Si (silicon), defect pair of a Te substitutional and a Pt substitutional (TeSi–PtSi), charge +1, spin 1/2, about Cs symmetry, nucleus: Te with 3 Si at 2.57 Å and 1 Pt at 2.59 Å, part of the defect, 2.59 Å from the atom with the most spin; HSE06 (remark: rough, as it's sensitive to the k-mesh; the isotropic part lacks core polarization; in a test radical the isotropic part was over 25% off the all-electron value); principal component of the ¹²⁵Te A tensor smallest in absolute value 103 MHz; intermediate-magnitude principal value of the ¹²⁵Te hyperfine tensor 107 MHz; largest-magnitude principal value of the ¹²⁵Te hyperfine tensor 125 MHz